DFT results

LaPd₂Ge₂ (space group #139) by r²SCAN => electrons per atom (filled shells, La 5d) 2.0, band centre from the Fermi level (filled shells, La 5d) -2.39 eV, electrons per atom (filled shells, La 4f) 0.2, band centre from the Fermi level (filled shells, La 4f) -2.10 eV, electrons per atom (filled shells, Pd 4d) 9.3, band centre from the Fermi level (filled shells, Pd 4d) -3.34 eV
MnPtZn2 (space group I4/mmm) by r²SCAN => field gradient Vzz (Mn) 5.83 ×10²¹ V/m², field gradient's asymmetry (Mn) 0.06, quadrupole coupling size (Mn) 46.6 MHz, highest NQR line (Mn) 14.0 MHz, field gradient Vzz (Zn) -3.11 ×10²¹ V/m², field gradient's asymmetry (Zn) 0.18
Cs₂BeP₂Se₆ (space group #15) by r2SCAN+rVV10 => volume 28.9 Å³ per atom
Sc₂C (space group #227) by r²SCAN => shear modulus 56.5 GPa, Young's modulus 140 GPa, Poisson ratio 0.24, density 3.19 g/cm³, hydrostatic bulk modulus 89.1 GPa, universal anisotropy index 0.58